Task: estimate the PBEsol on r2SCAN geometries result for solute Pt atoms in WC in P-6m2 (element-rich limits at μ_i = μ_i(pure element) or where a vacancy formation energy reaches zero, other compounds neglected) (remark: the same calculation in r2SCAN missed its lab check; this route is in doubt).
Answer: W-rich equilibrium activation enthalpy of diffusion via V_C, with its most stable site as the zero of energy 9.45 eV and equilibrium activation energy Q for diffusion via C vacancies in the C-rich limit, measured from its lowest-energy site 10.92 eV